Computed values

transition-state theory on r2SCAN+rVV10 (no better than guessing on published processes) run on Cu(100), with half a layer of Cl in fourfold hollows (c(2×2)) versus amorphous SiO2 with 4.1 OH per nm², initial uptake of tricarbonyl(trimethylenemethane)ruthenium with no inhibitor, precursor at 10 Pa (remark: this method missed its lab check on sticking probabilities; first steps on ideal surfaces, not a film's selectivity; one patch of a glass that a learned potential made; the reference surface relaxed to a lower form; the slab has a lower form; this approach missed its lab check on selectivity; uptake on Cl-covered Cu may be too high) finished: log10 of the uptake rate on Cl-covered Cu over that on SiO2 (150 °C) = -17.6